* NbNiGe [P4/nmm, No. 129], cell parameters taken from ZrNiGe: r²SCAN density of states within about 0.2 eV of the Fermi level 0.805 states/eV per atom, Drude plasma energy (mean over directions) 3.300 eV, Drude plasma energy (in the basal plane) 3.418 eV, Drude plasma energy (along c) 3.050 eV, resistivity times mean free path, ρλ (mean over directions) 13.89 10⁻¹⁶ Ω m², resistivity times mean free path, ρλ (in the basal plane) 12.85 10⁻¹⁶ Ω m²